Task: estimate the r2SCAN result for orthorhombic MgScO(BO₃) (Pnma, No. 62).
Answer: mass-specific isochoric heat capacity at 298 K 0.794 J g⁻¹ K⁻¹

Task: estimate the r2SCAN result for tetragonal K₂SrV₄O₁₂ (P4/nbm, No. 125).
Answer: mass-specific isochoric heat capacity at 298 K 0.634 J g⁻¹ K⁻¹

Task: estimate the r2SCAN result for tetragonal Ba₂CuO₂F₂ (I4/mmm, No. 139).
Answer: mass-specific isochoric heat capacity at 298 K 0.384 J g⁻¹ K⁻¹

Q: What does r2SCAN+rVV10 give for orthorhombic Ba₂HgS₃ (Pnma, No. 62)?
A: The mass-specific isochoric heat capacity at 298 K is 0.250 J g⁻¹ K⁻¹.

Q: What does r2SCAN give for TlCd(NO2)3 (R3)?
A: The mass-specific isochoric heat capacity at 298 K is 0.433 J g⁻¹ K⁻¹.

Task: estimate the r2SCAN result for monoclinic YNbO₄ (P2/c, No. 13).
Answer: mass-specific isochoric heat capacity at 298 K 0.460 J g⁻¹ K⁻¹

Task: estimate the r2SCAN+U result for triclinic MnAlO₃ (P1̄, No. 2).
Answer: mass-specific isochoric heat capacity at 298 K 0.668 J g⁻¹ K⁻¹

Task: estimate the r2SCAN result for rhombohedral BaGe(BO₃)₂ (R3̄, No. 148).
Answer: mass-specific isochoric heat capacity at 298 K 0.478 J g⁻¹ K⁻¹

Q: What does r2SCAN+U+rVV10 give for monoclinic Mn₄SiO₄(TeO₃)Br₂ (P2₁/m, No. 11)?
A: The mass-specific isochoric heat capacity at 298 K is 0.458 J g⁻¹ K⁻¹.

Task: estimate the r2SCAN+rVV10 result for orthorhombic CsI₃ (Pnma, No. 62).
Answer: mass-specific isochoric heat capacity at 298 K 0.192 J g⁻¹ K⁻¹

Q: What does r2SCAN give for Cu2SiSe2S (Cmc21)?
A: The mass-specific isochoric heat capacity at 298 K is 0.394 J g⁻¹ K⁻¹.

Task: estimate the r2SCAN+rVV10 result for hexagonal GeS (P6₃mc, No. 186).
Answer: mass-specific isochoric heat capacity at 298 K 0.438 J g⁻¹ K⁻¹